First-principles data

formula  case  theory  remark  binding energy of both co-adsorbed molecules before reaction, negative if bound [eV]  ΔE_rxn from the separated reactants to the separated products [eV]  reaction energy from separated reactants to separated products, best site found [eV]  reaction energy to the adsorbed product state, referenced to the separated reactants, before desorption [eV]  total desorption energy of the two gaseous products [eV]
SiO₂(101) surface (α-cristobalite) bearing 4.9 OH/nm² as single silanols  reaction O-BCl2* + H2O + H2O → O-BCl(OH)* + HCl + H2O (co-reactant's ligand exchange; following O-H* + BCl3 → O-BCl2* + HCl; the grafted B is bonded to one O of the surface), 1.63 nm² supercell  RPBE//r2SCAN+rVV10  not checked against measurements  -0.78  -0.50  -0.52  -0.87  0.37